First-principles data

## P on a Cu site at the Σ5 (310)[001] symmetric tilt grain boundary of θ-phase CuAl₂, replacing copper 1.3 Å from the grain-boundary plane, one solute atom for every 0.91 nm²
r²SCAN results
remark: not checked against measurements; the solute relaxes over 1 Å off that site
bulk-to-segregation-site energy difference for the solute, substitutional in bulk CuAl₂ as reference (negative = exothermic segregation): -0.46 eV